{"compound": "O vacancy near the interface of m-HfO2(001) on a-SiO2", "system": "2.5 Å into the monoclinic HfO2 from interface 1, at a site bonded to 4 Hf", "method": "HSE06", "remark": "one site in one model; this method missed its lab check", "(0/-1) charge transition level above the VBM of amorphous SiO2 [eV]": 5.64, "(0/-1) charge transition level below the CBM of amorphous SiO2 [eV]": 1.83, "thermodynamic transition level ε(-1/-2) referenced to the valence band maximum of monoclinic HfO2 [eV]": 5.50, "E_CBM(monoclinic HfO2) − ε(-1/-2) [eV]": 0.19, "(-1/-2) charge transition level above the VBM of amorphous SiO2 [eV]": 6.05, "(-1/-2) charge transition level below the CBM of amorphous SiO2 [eV]": 1.43}